Mg-Ir compound MgIr₄ (I4/m, no. 87), (110) facet, slab thickness = 17.2 Å / r2SCAN+rVV10 / surface energy: 3.6 J/m²
CoCu3Al (I4mm), (110) surface, 7.5 Å film / HSE06 hybrid DFT (remark: doubtful: it includes the strain energy of another functional's geometry) / surface energy: 1.2 J/m²
Mg-Sc-Ni-Cu compound MgScNiCu (F4̄3m, no. 216), (110) facet, slab thickness = 6.6 Å / r2SCAN+rVV10 / surface energy: 1.5 J/m²
WCrB (Immm), (100) surface, 6.1 Å film / PET-OMat-S (machine-learned potential) / surface energy: 3.8 J/m²
S₂Se₂V₅ (C2/m, no. 12), (001) facet, slab thickness = 12.9 Å / HSE06 hybrid DFT (remark: doubtful: it includes the strain energy of another functional's geometry) / surface energy: 0.6 J/m²
Ba-Sr-Ca compound BaSr₄Ca₈ (C2/m, no. 12), (100) facet, slab thickness = 18.9 Å / HSE06 hybrid DFT (remark: doubtful: it includes the strain energy of another functional's geometry) / surface energy: 0.5 J/m²
Zr-Cu-Ga compound Zr₄CuGa (P4/mcc, no. 124), (101) facet, slab thickness = 6.1 Å / r2SCAN meta-GGA / surface energy: 1.8 J/m²
Cd₂S₄SeZn₃ (I4̄m2, no. 119), (100) facet, slab thickness = 7.9 Å / AM05 (remark: doubtful: it includes the strain energy of another functional's geometry) / surface energy: 0.4 J/m²
Y-Ru-Rh-Sn compound YRuRhSn (F4̄3m, no. 216), (110) facet, slab thickness = 9.2 Å / r2SCAN meta-GGA / surface energy: 1.5 J/m²
indium tin molybdenum oxide (In₂SnMoO₈) (Cmmm, no. 65), (100) facet, slab thickness = 10.0 Å / PET-MAD-S 1.6 (machine-learned potential) / surface energy: 2.0 J/m²
As₂In₃P (I4̄m2, no. 119), (100) facet, slab thickness = 6.4 Å / DFT (PBEsol) / surface energy: 0.6 J/m²
Ca-Pt-Au compound Ca₂PtAu (P2₁/m, no. 11), (010) facet, slab thickness = 4.4 Å / r2SCAN+SOC (remark: doubtful: it includes the strain energy of another functional's geometry) / surface energy: 0.9 J/m²
barium platinum silicide (BaPt₄Si₄) (I4/m, no. 87), (100) facet, slab thickness = 12.7 Å / optPBE-vdW (remark: doubtful: it includes the strain energy of another functional's geometry) / surface energy: 1.3 J/m²
Fe-Pt compound Fe₂Pt₃ (Fdd2, no. 43), (010) facet, slab thickness = 12.9 Å / MS-PBEl (remark: doubtful: it includes the strain energy of another functional's geometry) / surface energy: 1.9 J/m²
Co-Cu compound CoCu₃ (P6̄m2, no. 187), (112̄0) facet, slab thickness = 6.2 Å / MACE-MPA-0 (machine-learned potential) / surface energy: 1.7 J/m²
scandium cobalt carbide (ScCoC₂) (P4/nmm, no. 129), (100) facet, slab thickness = 5.0 Å / r2SCAN meta-GGA / surface energy: 2.5 J/m²
B₂La₃N₄ (Immm, no. 71), (100) facet, slab thickness = 7.2 Å / DFT (PBEsol) / surface energy: 1.4 J/m²
Pt-Cu-Al compound PtCuAl (F4̄3m, no. 216), (110) facet, slab thickness = 6.1 Å / r2SCAN+SOC / surface energy: 1.3 J/m²
ordered PbS₀.₄Se₀.₆ (Immm, no. 71), (001) facet, slab thickness = 10.6 Å / r2SCAN+SOC / surface energy: 0.5 J/m²
scandium titanium tin oxide (Sc₂Ti₂Sn₂O) (I4/mmm, no. 139), (100) facet, slab thickness = 8.2 Å / HISS (remark: doubtful: it includes the strain energy of another functional's geometry) / surface energy: 1.4 J/m²
hafnium zirconium titanium nitride (HfZrTi₂N₄) (P4mm, no. 99), (110) facet, slab thickness = 6.6 Å / PET-MAD-S 1.6 (machine-learned potential) / surface energy: 1.4 J/m²
potassium chloride (KCl₂) (C2/m, no. 12), (010) facet, slab thickness = 6.5 Å / DFT-LDA (remark: doubtful: it includes the strain energy of another functional's geometry) / surface energy: 0.3 J/m²
Y-Sc-Pd-Zn compound YSc₂Pd₄Zn (R3̄m, no. 166), (112̄0) facet, slab thickness = 9.1 Å / r2SCAN meta-GGA / surface energy: 1.2 J/m²
Cu-Zn-Al compound Cu₄Zn₃Al₂ (P3̄m1, no. 164), (101̄0) facet, slab thickness = 7.2 Å / HSE06 hybrid DFT (remark: doubtful: it includes the strain energy of another functional's geometry) / surface energy: 1.2 J/m²
Zr-Ni-Cu compound Zr₂NiCu (P2₁/m, no. 11), (100) facet, slab thickness = 9.9 Å / HSE06 hybrid DFT (remark: doubtful: it includes the strain energy of another functional's geometry) / surface energy: 2.1 J/m²
Al₂As₄Ga₃P (Cm, no. 8), (010) facet, slab thickness = 4.0 Å / r2SCAN meta-GGA / surface energy: 0.6 J/m²
TaIrCo (P63/mmc), (10-10) surface, 7.3 Å film / DFT (PBEsol) / surface energy: 2.8 J/m²
NbP2 (C2/m), (010) surface, 8.1 Å film / DFT (PBEsol) / surface energy: 2.1 J/m²
La-Pd-In compound LaPdIn (P6̄2m, no. 189), (101̄0) facet, slab thickness = 19.7 Å / r2SCAN+SOC (remark: doubtful: it includes the strain energy of another functional's geometry) / surface energy: 1.1 J/m²
Mg6ZnIn2 (P-62m), (10-10) surface, 14.0 Å film / DFT (PBEsol) / surface energy: 0.7 J/m²
Pd4CuIn (C2/m), (100) surface, 12.5 Å film / HSE06 hybrid DFT (remark: doubtful: it includes the strain energy of another functional's geometry) / surface energy: 1.4 J/m²
Zr2Pt2GaBi (I-42d), (110) surface, 6.7 Å film / DFT (PBEsol) / surface energy: 1.7 J/m²